compound & symmetry & theory & remark & net magnetic moment μ [μB/atom] \\
\hline
MgCoGa2 & Cmcm & r2SCAN & - & 0.00 \\
K$_2$Pd$_3$Se$_4$ & Fddd & r2SCAN+rVV10 & - & 0.00 \\
Mn$_3$Ni$_4$Sn & I4/mmm & r2SCAN & - & 1.81 \\
CaY2Se4 & C2/m & HSEsol & - & 0.00 \\
Sr8Ni & P-6m2 & r2SCAN & - & 0.00 \\
CsLiBi2S4 & Cmcm & PBE & - & 0.00 \\
CoCrF$_6$Li & P4$_2$nm & r2SCAN+U & - & 0.00 \\
CrLiMn$_2$O$_4$ & Imma & r2SCAN+U & - & 0.38 \\
CoHfMn & Imma & r2SCAN & - & 1.18 \\
Al$_2$Si$_2$Y & P$\bar{3}$m1 & r2SCAN & - & 0.00 \\
MnAl2TiO6 & R3 & r2SCAN+U & - & 0.00 \\
Ba$_4$FI$_4$N & I222 & r2SCAN+rVV10 & - & 0.00 \\
AgAuIn2Se4 & Pc & r2SCAN+rVV10 & - & 0.00 \\
H$_7$Ti$_2$V & Cmcm & PBEsol & - & 0.00 \\
Li$_2$Pt & Fm$\bar{3}$m & PBE & - & 0.00 \\
reidite-type hafnium silicate & - & PBE0 & - & 0.00 \\
NaMnCl3 & R-3 & r2SCAN+rVV10 & - & 0.00 \\
ErLiMg$_3$O$_5$ & Imm2 & r2SCAN & 4f moments left out & 0.00 \\
AuCaNSr & Cmcm & r2SCAN & - & 0.00 \\
Tl2Mg(CO3)2 & R-3 & r2SCAN+rVV10 & - & 0.00 \\
HfS$_3$Sn & Pnma & PBE & - & 0.00 \\
Rb$_3$SbSe$_3$ & P2$_1$3 & HSEsol & - & 0.00 \\
Fe$_3$Sb & Pm$\bar{3}$m & r2SCAN & - & 2.10 \\
MnPtSe$_3$ & C2/m & r2SCAN+rVV10 & - & 0.00 \\